Formula  Case  Functional  C-O distance in the transition state (breaking bond) [Å]  Magnitude of the transition state's imaginary frequency (rigid slab) [cm-1]  Net Bader charge on the adsorbate in the transition state [e]  Zero-point correction to the forward barrier [eV]
the reaction HCOOH* → HCO* + OH* on Mo(321) precovered with 1.2 PhEt per nm²  1.67 nm² cell, PhEt: ethylbenzene  rev-vdW-DF2  1.88  346  -1.20  -0.07